DFT results

According to ωB97M-V//ωB97X-D3(BJ), the gas-phase ion-pair formation e⁻ + 1,2,4,5-C6H2F4 → C6HF4⁺ (SMILES Fc1[c]c(F)c(F)cc1F) + H⁻ + e⁻ (parent molecule: 1,2,4,5-tetrafluorobenzene) (remark: not checked against measurements; a ground state's spin is unsure; spin-contaminated) has a 0 K thermochemical threshold energy of 13.67 eV.
According to B2GP-PLYP-D3(BJ)//ωB97X-D3(BJ), the gas-phase dissociative ionization e⁻ + SnMe2(tBu) → SnMe2 + tBu⁺ + 2 e⁻ (remark: not checked against measurements) has a 0 K thermochemical threshold energy of 7.99 eV.
According to CCSD(T)//ωB97X-D3(BJ), the gas-phase dissociative ionization e⁻ + PtOCl → PtO⁺ + Cl + 2 e⁻ (remark: not checked against measurements; some of this molecule's thresholds have a large triples correction; a ground state's spin is unsure) has a 0 K thermochemical threshold energy of 13.23 eV.
According to B2GP-PLYP-D3(BJ)//ωB97X-D3(BJ), the gas-phase ion-pair formation e⁻ + ZnMeCl → ZnCl⁻ + CH3⁺ + e⁻ (remark: not checked against measurements) has a 0 K thermochemical threshold energy of 10.80 eV.
According to ωB97M-V//ωB97X-D3(BJ), the gas-phase ion-pair formation e⁻ + Zr(NHMe)(OMe)3 → Zr(OMe)3⁺ + NHMe⁻ + e⁻ (remark: not checked against measurements) has a 0 K thermochemical threshold energy of 9.35 eV.
At the B2GP-PLYP-D3(BJ)//ωB97X-D3(BJ) level, the gas-phase dissociative ionization e⁻ + BMe(NMe2)2 → B(NMe2)2 + CH3⁺ + 2 e⁻ (remark: not checked against measurements) shows a 0 K thermochemical threshold energy of 13.95 eV.
At the ωB97M-V//ωB97X-D3(BJ) level, the gas-phase ion-pair formation e⁻ + BCl3(OH2) → BCl2(OH2)⁺ + Cl⁻ + e⁻ (remark: not checked against measurements) shows a 0 K thermochemical threshold energy of 7.03 eV.
According to ωB97M-V//ωB97X-D3(BJ), the gas-phase dissociative electron attachment e⁻ + ZnEt(NMe2) → ZnEt⁻ + NMe2 (remark: not checked against measurements) has a 0 K thermochemical threshold energy of 2.12 eV.
At the ωB97M-V//ωB97X-D3(BJ) level, the electron-induced cleavage of a free Ni(OH)2 molecule into neutral Ni(OH), the OH⁺ fragment ion and 2 outgoing electrons (remark: not checked against measurements) shows a 0 K thermochemical threshold energy of 17.00 eV.
According to r²SCAN-D4//ωB97X-D3(BJ), OH⁻ formation from gaseous IrO2(OH) by electron-induced ion-pair dissociation, leaving IrO2⁺ (remark: not checked against measurements) has a 0 K thermochemical threshold energy of 12.65 eV.
At the B2GP-PLYP-D3(BJ)//ωB97X-D3(BJ) level, dissociative electron capture by gaseous MoCl(CO) to give Mo(CO) + Cl⁻ (remark: not checked against measurements) shows a 0 K thermochemical threshold energy of 1.37 eV.
According to B2GP-PLYP-D3(BJ)//ωB97X-D3(BJ), the gas-phase dissociative electron attachment e⁻ + Sn(OMe)4 → Sn(OMe)3 + OCH3⁻ (remark: not checked against measurements) has a 0 K thermochemical threshold energy of 1.61 eV.
At the ωB97M-V//ωB97X-D3(BJ) level, the gas-phase dissociative electron attachment e⁻ + CF3SF5 → SF5 + CF3⁻ (parent molecule: trifluoromethylsulfur pentafluoride) (remark: not checked against measurements) shows a 0 K thermochemical threshold energy of 0.97 eV.
At the PBE0-D3(BJ)//ωB97X-D3(BJ) level, I atom elimination from RhI3 upon gas-phase electron capture to leave the RhI2⁻ anion (remark: not checked against measurements; includes a large, rough spin-orbit shift; a ground state's spin is unsure) shows a 0 K thermochemical threshold energy of -1.85 eV.
According to ωB97M-V//ωB97X-D3(BJ), the gas-phase dissociative electron attachment e⁻ + ZrCp2 → ZrCp + Cp⁻ (remark: not checked against measurements; a ground state's spin is unsure) has a 0 K thermochemical threshold energy of 3.14 eV.
According to ωB97M-V//ωB97X-D3(BJ), the gas-phase ion-pair dissociation e⁻ + SnH2Cl2 → SnHCl2⁺ + H⁻ + e⁻ (remark: not checked against measurements) has a 0 K thermochemical threshold energy of 10.48 eV.